Calculated properties

AsGa, Si interstitial (Si_i), charge state +2
functional: PBEsol
remark: from a small supercell, whose images affect the defect strongly
distance from Si to As (the 4 nearest As): 2.51 Å
stretching force constant between Si and As (the 4 nearest As): 3.3 eV/Å²
distance from Si to Ga (the 6 nearest Ga): 2.96 Å
stretching force constant between Si and Ga (the 6 nearest Ga): 1.9 eV/Å²